Calculations on PtLiGe2 (Pnnm) with SevenNet-l3i5 (machine-learned potential) (remark: without LO-TO splitting) yield an ω<sub>max</sub>(Γ) of 484 1/cm.